First-principles data

Crystal; Symmetry; Functional; Anisotropy constant K [MJ/m³]; Magnetic anisotropy ΔE [meV per magnetic atom]; Spin magnetization μ₀M [T]
trigonal As2MnRh; P-3m1, no. 164; r2SCAN + spin-orbit coupling; -0.95; -0.40; 0.72